A (110)-cut slab of SrS (strontium monosulfide) (around 8 angstroms thick, outermost strontium swapped out for tin) was studied in GGA-PBE, where its electron affinity equals 4.2 eV.